Simulation summary

PBEsol predicts that ordered In4Al0.5Ga0.5P3Bi2 [C2] has a density of states within about 0.4 eV of the Fermi level of 0.099 states/eV per atom.